Formula & Symmetry & Theory & Result & lab value \\
\hline
Y2WO6 & I-42m & DFT-PBE & E_form -2.98 eV atom⁻¹ & Y2WO6 (P2/c): formation enthalpy -2929 kJ/mol \\
PaSbTe & I4/mmm & r2SCAN+rVV10 & average volume per atom 28.4 Å³/atom & - \\